Computed values

compound & space group & method & result \\
\hline
Sr2ZnSeO6 & Fm-3m, No. 225 & hybrid DFT (HSE06) & highest zone-centre vibration of the computed cell 776.0 cm⁻¹ \\
BaSrCu3O5 & Amm2, No. 38 & hybrid DFT (HSE06) & formation energy -1.4 eV/atom \\